We ran r²SCAN on LuMgPt in P-62m and found that its volume per atom is 20.2 Å³ per atom.
We ran PBE on SrMg2P2 in P-3m1 and found that its volume per atom is 23.4 Å³ per atom.
We ran PBE on Al5 Ta8 W2 in Cmmm and found that its volume per atom is 16.8 Å³ per atom.
When Cl1 Mn1 N1 Zn1 in P3m1 is calculated with r2SCAN+rVV10, the volume per atom is 16.2 Å³ per atom.
When Ag1 Se2 Y1 in P212121 is calculated with r²SCAN, the volume per atom is 24.9 Å³ per atom.
We ran r²SCAN on Zr4RhSi4 in C2/m and found that its volume per atom is 17.1 Å³ per atom.
When Tc4Al11 in P-1 is calculated with r²SCAN, the volume per atom is 14.5 Å³ per atom.
We ran r²SCAN on Rb2LiLuF6 in Fm-3m and found that its volume per atom is 15.2 Å³ per atom.
We ran r²SCAN on Ce2 N2 Sb1 in I4/mmm and found that its volume per atom is 21.0 Å³ per atom.
When MnAl3 in Pm-3m is calculated with r²SCAN, the volume per atom is 14.8 Å³ per atom.
When SmMg5Tl3 in Amm2 is calculated with r²SCAN, the volume per atom is 24.3 Å³ per atom.
We ran r²SCAN on B4 Ir3 Ru1 in P63/mmc and found that its volume per atom is 10.3 Å³ per atom.
We ran r²SCAN on Re1 Ta1 in Pm-3m and found that its volume per atom is 16.2 Å³ per atom.
We ran PBE on normal spinel MgIn2O4 and found that its volume per atom is 13.2 Å³ per atom.
We ran r²SCAN on B1 Pt6 Rh3 in R3m and found that its volume per atom is 14.0 Å³ per atom.
We ran r2SCAN+U on F6 Li1 Ni1 Zn1 in P42nm and found that its volume per atom is 10.4 Å³ per atom.